First-principles data

amorphous HfO2 with 6.7 OH per nm², carrying the product of WCl5 → WCl4* + Cl*, reaction WCl4* + H2 → WHCl3* + HCl, 1.19 nm² cell
functional: optB88-vdW//r²SCAN+rVV10
remark: not checked against measurements; one patch of a glass that a learned potential made
E$_{TS}$ − E$_{IS}$, with the adsorbed state as initial state (IS): 1.23 eV
apparent barrier (transition state vs. separated reactants): 1.19 eV
E(adsorbed products) − E(separated reactants): 0.93 eV
reaction energy including product desorption, relative to the separated reactants: 1.43 eV
E$_{des}$ of the gaseous product: 0.49 eV